Calculations on orthorhombic ordered Sc0.875Ga0.125N [Cmmm, No. 65] with r2SCAN meta-GGA yield a formation enthalpy of -1.91 eV per atom.
Calculations on hexagonal HfTa2 [P-62m, No. 189] with DFT (PBEsol) yield a formation enthalpy of 0.28 eV per atom.
Calculations on cubic Ca2AgGa [Fm-3m, No. 225] with r2SCAN meta-GGA yield a formation enthalpy of -0.37 eV per atom.
Calculations on monoclinic AsPTe3 [Cm, No. 8] with r2SCAN+rVV10 (remark: doubtful: it includes the strain energy of another functional's geometry) yield a formation enthalpy of 0.08 eV per atom.
With DFT (PBEsol), we obtain for Hf2Sn [I4/mmm] a formation enthalpy of -0.37 eV per atom.
Calculations on hexagonal Ti2W3C2N3 [P-6m2, No. 187] with r2SCAN meta-GGA yield a formation enthalpy of -0.63 eV per atom.
Calculations on rhombohedral LiInS2 [R3m, No. 160] with PET-OMat-S (machine-learned potential) yield a formation enthalpy of -0.87 eV per atom.
Calculations on monoclinic CaGa2SiP3N [Cm, No. 8] with DFT (PBEsol) yield a formation enthalpy of -0.50 eV per atom.
Calculations on Ga4B3As7 [R3m] with MS1 (remark: doubtful: it includes the strain energy of another functional's geometry) yield a formation enthalpy of -0.04 eV per atom.
Calculations on tetragonal SrIr2In2 [I4/mmm, No. 139] with r2SCAN meta-GGA yield a formation enthalpy of -0.43 eV per atom.
With LAK, we obtain for tetragonal Fr5HBr4 [I4/m, No. 87] (remark: doubtful: it includes the strain energy of another functional's geometry) a formation enthalpy of -1.66 eV per atom.
With r2SCAN+D4, we obtain for monoclinic ZnHg3Se2STe [Pm, No. 6] (remark: doubtful: it includes the strain energy of another functional's geometry) a formation enthalpy of -0.33 eV per atom.
Calculations on BaTiMnP2O [Pmmm] with HSE06 hybrid DFT (remark: doubtful) yield a formation enthalpy of -1.45 eV per atom.
With SCAN+rVV10, we obtain for cubic Sc2IrAg [Fm-3m, No. 225] a formation enthalpy of -0.80 eV per atom.
Calculations on orthorhombic Pb2Sn2SeS2Te [Pmmm, No. 47] with mBEEF yield a formation enthalpy of -0.36 eV per atom.
Calculations on tetragonal V2Pt3Zn [P4/mmm, No. 123] with r2SCAN+SOC yield a formation enthalpy of -0.61 eV per atom.
With r2SCAN+D3(BJ), we obtain for rhombohedral Mg5S2Se2Te [R3m, No. 160] a formation enthalpy of -1.44 eV per atom.
Calculations on rhombohedral GaAl4As3Sb2 [R3m, No. 160] with r2SCAN meta-GGA yield a formation enthalpy of -0.43 eV per atom.
Calculations on Ba2CuZnAl2 [P-6m2] with DFT (PBEsol) yield a formation enthalpy of -0.08 eV per atom.
With DFT (PBEsol), we obtain for tetragonal TiAuIn2 [P4/mmm, No. 123] a formation enthalpy of -0.27 eV per atom.
With OFR2, we obtain for tetragonal Ni2AuGa [P4/mmm, No. 123] a formation enthalpy of -0.22 eV per atom.
Calculations on orthorhombic TaW2Mo [Immm, No. 71] with DFT-LDA yield a formation enthalpy of -0.12 eV per atom.
With optB88-vdW, we obtain for Ru3CN2 [Amm2] (remark: doubtful: it includes the strain energy of another functional's geometry) a formation enthalpy of 0.60 eV per atom.
With HSE06 hybrid DFT, we obtain for SrCaCd [P4/nmm] a formation enthalpy of -0.19 eV per atom.